* monoclinic PbV2O6 (space group C2/m), two-dimensional crystal, 2 layers thick: DFT (LDA) ionization energy 7.82 eV
* brannerite-type ThTi2O6, (010) face, slab thickness = 7.6 Å: DFT-PBEsol surface energy 0.90 J/m2
* Ru3Ga (space group P63/mmc): SevenNet-l3i5 (machine-learned potential) volume 14.1 Å³/atom
* orthorhombic CoMg4O5 (space group Immm): DFT-PBE (remark: doubtful) density of states within about 0.4 eV of the Fermi level 0.296 states/eV per atom, spin polarisation near the Fermi level -81.16 %